First-principles data

Calculations on InAlN2 in P-6m2 with PBEsol yield a lowest q = 0 optical phonon frequency ν<sub>opt</sub> (minus sign if imaginary) of -325.9 cm-1.
With PET-OMAD-S (machine-learned potential), we obtain for trigonal MgSnN<sub>2</sub> in P3m1, trigonal (with the lattice vectors of MgGeN<sub>2</sub>) a lowest q = 0 optical phonon frequency ν<sub>opt</sub> (minus sign if imaginary) of 94.59 cm-1.
With r²SCAN, we obtain for a sheet of WSe2 a lowest q = 0 optical phonon frequency ν<sub>opt</sub> (minus sign if imaginary) of 173.6 cm-1.
With PBE, we obtain for orthorhombic ordered Hf<sub>0.5</sub>Zr<sub>0.5</sub>O<sub>2</sub> in Cmmm, orthorhombic (uniaxial ε_[001] = +3%, ε<sub>⊥</sub> = 0) a lowest q = 0 optical phonon frequency ν<sub>opt</sub> (minus sign if imaginary) of 92.44 cm-1, a mean high-frequency relative permittivity of 4.926 and a mean long-wavelength refractive index of 2.220.